We ran DFT-PBEsol on CeAl$_2$Ge$_2$ (P$\bar{3}$m1) (remark: doubtful) and found that its density of electronic states g(E) within roughly 0.2 eV on either side of the Fermi level is 1.617 states/eV per atom.
When the (001) surface of NbCoGe (Pnma) (7.1 Å thick layer) is calculated with DFT-PBEsol, the density of electronic states g(E) within roughly 0.2 eV on either side of the Fermi level is 1.151 states/eV per atom.
When the (010) surface of La3Al2Sn2 (Immm) (11.4 Å film) is calculated with N12, the density of electronic states g(E) within roughly 0.2 eV on either side of the Fermi level is 1.132 states/eV per atom.
We ran DFT-r2SCAN on the (10$\bar{1}$0) surface of Sc$_4$Ni$_2$ZnGa (R$\bar{3}$m) (5.3 Å thick layer) and found that its density of electronic states g(E) within roughly 0.2 eV on either side of the Fermi level is 0.887 states/eV per atom.
When the (100) surface of Fe13Si2 (C2/m) (11.3 Å film) is calculated with TASK, the density of electronic states g(E) within roughly 0.2 eV on either side of the Fermi level is 0.538 states/eV per atom, the spin polarization near the Fermi level is -46.40 % and the largest local spin magnetic moment μ$_{spin}$ is 3.059 μB.
When the (010) surface of In$_2$AlF$_6$ (C2/m) (10.8 Å thick layer) is calculated with r²SCAN+D4, the density of electronic states g(E) within roughly 0.2 eV on either side of the Fermi level is 0.052 states/eV per atom.
When the (001) surface of V$_2$RhPd$_2$ (I4/mmm) (9.4 Å thick layer) is calculated with DFT-PBEsol, the density of electronic states g(E) within roughly 0.2 eV on either side of the Fermi level is 0.726 states/eV per atom.
We ran DFT-HSE06 on the (10$\bar{1}$0) surface of Zr$_6$Al$_2$P (P$\bar{6}$2m) (6.5 Å thick layer) and found that its density of electronic states g(E) within roughly 0.2 eV on either side of the Fermi level is 1.067 states/eV per atom.
We ran DFT-r2SCAN on the (110) surface of Hf4ZrC2N3 (I4mm) (6.8 Å film) and found that its density of electronic states g(E) within roughly 0.2 eV on either side of the Fermi level is 0.219 states/eV per atom.
When the (110) surface of SrY$_4$In$_5$ (P4/mmm) (10.6 Å thick layer) is calculated with WC, the density of electronic states g(E) within roughly 0.2 eV on either side of the Fermi level is 0.732 states/eV per atom.
When the (10$\bar{1}$1) surface of Nb$_6$Cu$_7$ (R$\bar{3}$m) (8.4 Å thick layer) is calculated with DFT-HSE06, the density of electronic states g(E) within roughly 0.2 eV on either side of the Fermi level is 0.601 states/eV per atom.
We ran DFT-r2SCAN on the (110) surface of MgNb$_2$Ir$_3$ (P4/mmm) (6.2 Å thick layer) and found that its density of electronic states g(E) within roughly 0.2 eV on either side of the Fermi level is 0.649 states/eV per atom.
We ran DFT (LDA) on a nanosheet of Co$_2$Te$_2$ClBr (Pmm2) (1L) and found that its density of electronic states g(E) within roughly 0.2 eV on either side of the Fermi level is 0.580 states/eV per atom and its largest local spin magnetic moment μ$_{spin}$ is 0.000 μB.
When the (010) surface of TaWMo$_2$ (Immm) (11.2 Å thick layer) is calculated with DFT-r2SCAN, the density of electronic states g(E) within roughly 0.2 eV on either side of the Fermi level is 0.678 states/eV per atom.
We ran r²SCAN+D3(BJ) on PtTa2S2Se4 (C2/m) and found that its density of electronic states g(E) within roughly 0.2 eV on either side of the Fermi level is 0.142 states/eV per atom.
When the (101) surface of Nb$_5$W$_4$Mo (P4/mmm) (12.6 Å thick layer) is calculated with DFT-PBEsol, the density of electronic states g(E) within roughly 0.2 eV on either side of the Fermi level is 0.796 states/eV per atom.